## MoP (space group P-6m2), dissolved W, rich limits set by the pure elements or spontaneous vacancies, ignoring other compounds
optB86b-vdW on r²SCAN geometries results
remark: the same calculation in r2SCAN missed its lab check; this route is in doubt
equilibrium activation energy of diffusion by Mo vacancies, from its most stable site (Mo-rich): 6.45 eV
equilibrium activation energy of diffusion by Mo vacancies, from its most stable site (P-rich): 5.08 eV

## MoC (space group P-6m2), dissolved V, rich limits set by the pure elements or spontaneous vacancies, ignoring other compounds
PBEsol on r²SCAN geometries results
remark: the same calculation in r2SCAN missed its lab check
equilibrium activation energy of diffusion by Mo vacancies, from its most stable site (Mo-rich): 9.21 eV
equilibrium activation energy of diffusion by Mo vacancies, from its most stable site (C-rich): 8.76 eV